{"formula": "Pt3S4Te2", "sg": "C2/m", "case": "(010) surface, 11.3 Å film", "xc": "GGA-PBEsol", "mean distance to the nearest neighbour [Å]": 2.387, "distance between the film's outermost nuclei [Å]": 9.012, "shortest distance between two atoms [Å]": 2.279}
{"formula": "MgO3Si post-perovskite", "case": "point defect Cr_Si, Cr doping level: 16.7%", "xc": "PBEsol+U", "net spin moment of the cell [μB]": 2, "largest spin moment on one atom [μB]": 2.147}
{"formula": "Ga3Ge2PtSc2Y", "sg": "Amm2", "case": "(0 1 0) slab, 17.8 Å slab", "xc": "HSE", "theoretical band gap [eV]": 0.00}
{"formula": "GeTi2", "sg": "P4/nmm", "case": "point defect Mn_Ti (5-fold site), 1/16 substitution", "xc": "HSE", "remark": "doubtful: the cells may be in different spin or electronic states, so their differences needn't come from the stated change", "substitution energy [eV]": 0.17}
{"formula": "AcFeH6Na", "sg": "P3m1", "case": "point defect V_Ac^0, calculated in a cell of 54 atoms", "xc": "GGA-PBEsol", "net spin moment of the cell [μB]": 3, "largest spin moment on one atom [μB]": 0.610}
{"formula": "Sc3Se2Si", "sg": "C2/c", "xc": "PET-OMat-S (machine-learned potential)", "energy of formation [eV/atom]": -1.36}
{"formula": "AuGeLa2", "sg": "Fm-3m", "case": "(1 1 0) slab, 5.3 Å slab", "xc": "HISS+SOC", "work function [eV]": 2.91}
{"formula": "AlInN4Sc2", "sg": "Cmmm", "case": "point defect V_N^0 (next to 2 Al, 2 In and 2 Sc), pure-element reservoirs, 48-atom supercell", "xc": "rev-vdW-DF2", "remark": "doubtful: it includes the strain energy of another functional's geometry", "defect formation energy [eV]": 2.41}
{"formula": "LaRh2B2N", "sg": "I4/mmm", "xc": "PET-OMat-S (machine-learned potential)", "remark": "without LO-TO splitting", "top optical phonon [cm-1]": 1110}
{"formula": "Ba4SnF10", "sg": "I4/m", "case": "(101) surface, 10.3 Å film", "xc": "vdW-DF-cx", "ionization energy [eV]": 4.79}
{"formula": "As4O3S", "sg": "P1", "xc": "r²SCAN+D3(BJ)", "mean electron mass [m_e]": 0.55}
{"formula": "CLaSi2W2", "sg": "P4/mmm", "case": "point defect Bi_Si, 1/8 substitution", "xc": "GGA-PBEsol", "density of states within about 0.4 eV of the Fermi level [states/eV per atom]": 0.465}
{"formula": "K4Pd2Se3Te", "sg": "Cm", "xc": "SCAN+rVV10", "mean electron mass [m_e]": 0.60}
{"formula": "Ru2CoAgAl4", "sg": "R-3m", "xc": "r²SCAN", "density of states within about 0.4 eV of the Fermi level [states/eV per atom]": 0.393}
{"formula": "Al5Co2Cu2Ir", "sg": "C2/m", "xc": "GGA-PBEsol", "remark": "without LO-TO splitting", "top optical phonon [cm-1]": 392}
{"formula": "PdAu12Ag3", "sg": "P4/mmm", "xc": "HSE", "density of states within about 0.4 eV of the Fermi level [states/eV per atom]": 0.253}
{"formula": "La5Pt2Sn", "sg": "Fmmm", "case": "point defect La_Pt^0 (site 1 of 2), pure-element reservoirs, 32-atom supercell", "xc": "PET-OMAD-S (machine-learned potential)", "defect formation energy [eV]": 2.96}
{"formula": "Ag2AlBa", "sg": "P63/mmc", "case": "(10-10) slab, 7.9 Å slab", "xc": "MACE-MPA-0 (machine-learned potential)", "surface energy [J/m2]": 0.72}
{"formula": "MoNb6Ta", "sg": "Cmcm", "xc": "SG4", "volume [Å³/atom]": 17.2}
{"formula": "Cu2GeS4Zn", "sg": "C2", "xc": "GGA-PBEsol", "volume [Å³/atom]": 18.2}
{"formula": "MoSe3TeW", "sg": "P-3m1", "case": "point defect Sb_Te, 1/8 substitution", "xc": "r²SCAN+D3(BJ)", "substitution energy [eV]": 1.19}
{"formula": "H3HgP", "sg": "P21/m", "case": "nanosheet, number of layers: 2", "xc": "vdW-DF-cx", "ionization energy [eV]": 5.26}
{"formula": "CuInPd2", "sg": "I4/mmm", "case": "(1 0 0) slab, 8.1 Å slab", "xc": "vdW-DF3-opt1", "density of states within about 0.2 eV of the Fermi level [states/eV per atom]": 0.423}
{"formula": "Al2Ru3Ta", "sg": "P4/mmm", "case": "(1 1 0) slab, 6.5 Å slab", "xc": "PET-MAD-S 1.6 (machine-learned potential)", "surface energy [J/m2]": 2.74}